DFT results

Crystal & Space group & System & Method & Result \\
\hline
Al3Fe2Ni & #123 & Zn_Al center (next to 6 Al, 4 Fe and 4 Ni), substitution level 1/12 & DFT (PBEsol) & DOS near E_F (about ±0.4 eV) 0.808 states/eV per atom; spin polarization near the Fermi level -42.63 %; total magnetization of the cell 4.269 μB; largest on-site spin moment 0.697 μB \\
B6HfNbSc & #187 & - & OFR2 & DOS near E_F (about ±0.4 eV) 0.116 states/eV per atom; excess enthalpy over a mechanical mixture of P6/mmm Sc2NbB6 and P6/mmm Hf2NbB6 -30.79 meV atom⁻¹ \\
AsCuOPd & #129 & - & DFT (PBEsol) & DOS near E_F (about ±0.4 eV) 0.544 states/eV per atom \\
Ag2Al3CuW2 & #99 & - & r2SCAN+SOC & DOS near E_F (about ±0.4 eV) 0.538 states/eV per atom \\
Mn5Si3-type Si3Y5 & - & - & BEEF-vdW & DOS near E_F (about ±0.4 eV) 0.661 states/eV per atom \\
SrPtAgGa2 & Cmme & - & DFT-LDA & DOS near E_F (about ±0.4 eV) 0.520 states/eV per atom \\
Ge4Si4Ti3W & #3 & - & r2SCAN+SOC & DOS near E_F (about ±0.4 eV) 0.358 states/eV per atom \\
AlCo4La & #187 & Zr_La center, substitution level 1/6 & r2SCAN meta-GGA & DOS near E_F (about ±0.4 eV) 0.872 states/eV per atom; spin polarization near the Fermi level -48.37 %; total magnetization of the cell 31.34 μB; largest on-site spin moment 1.796 μB \\
Pt3Pd7 & P-1 & Au substituting for Pd (site 1 of 4), 1 in 21 & DFT (PBEsol) & DOS near E_F (about ±0.4 eV) 1.596 states/eV per atom \\
ordered HfAs0.5P0.5 & #194 & v_As[0] center, 32-atom supercell & DFT (PBEsol) & DOS near E_F (about ±0.4 eV) 0.323 states/eV per atom \\
AgInS4Sb & #74 & - & HSEsol & DOS near E_F (about ±0.4 eV) 0.269 states/eV per atom \\
IrO2 & #136 & - & r2SCAN meta-GGA & DOS near E_F (about ±0.4 eV) 0.476 states/eV per atom \\
Pt2SnY2 & #127 & Fe_Pt center, substitution level 1/12 & r2SCAN meta-GGA & DOS near E_F (about ±0.4 eV) 0.554 states/eV per atom; total magnetization of the cell 0.000 μB; largest on-site spin moment 0.000 μB \\
MnTiV2 & #71 & Ti_V[0] center, 36-atom supercell & r2SCAN meta-GGA & DOS near E_F (about ±0.4 eV) 0.983 states/eV per atom \\
AlC3Nb4 & #194 & - & HSE12s & DOS near E_F (about ±0.4 eV) 0.260 states/eV per atom \\
Sc4Sb3Se & Pmm2 & - & HSE06 hybrid DFT & DOS near E_F (about ±0.4 eV) 0.315 states/eV per atom \\
Ga2RhSc4Zn & #166 & - & r2SCAN meta-GGA & DOS near E_F (about ±0.4 eV) 0.490 states/eV per atom \\
ordered LaPd2Sb1.5As0.5 & #115 & - & HISS & DOS near E_F (about ±0.4 eV) 0.285 states/eV per atom \\
infinite-layer CaCuO2 & - & Sn_Cu center, 25% Sn substitution & DFT (PBEsol) & DOS near E_F (about ±0.4 eV) 0.209 states/eV per atom \\
Al2N8Si3Zn3 & #6 & - & r2SCAN meta-GGA & DOS near E_F (about ±0.4 eV) 0.104 states/eV per atom \\
L12 Pt3Sn & - & - & WC+SOC & DOS near E_F (about ±0.4 eV) 0.348 states/eV per atom \\
Mo5Sc & #65 & Sc_Mo[0] center (next to 6 Mo and 2 Sc), 36-atom supercell & HSE12s & DOS near E_F (about ±0.4 eV) 0.579 states/eV per atom \\
CaIn3 & #194 & Na_Ca center, substitution level 1/6 & OFR2 & DOS near E_F (about ±0.4 eV) 0.504 states/eV per atom \\
Pd6Au4MgAl & Amm2 & - & r2SCAN meta-GGA & DOS near E_F (about ±0.4 eV) 0.304 states/eV per atom; excess enthalpy over a mechanical mixture of Cmmm Pd3Au2Al and Cmmm Pd3Au2Mg -3.966 meV atom⁻¹ \\